HISS run on hexagonal La2O3 in P-3m1, Zn on La's site, net spin 1 μB at charge 0 and 0 μB at charge -1 (remark: the same atoms are lower as another defect; the host also self-traps holes; from an extrapolated curve; such barriers missed their lab check, and real ones can be far lower) finished: classical hole capture barrier at charge -1 from the configuration coordinate diagram = 0.01 eV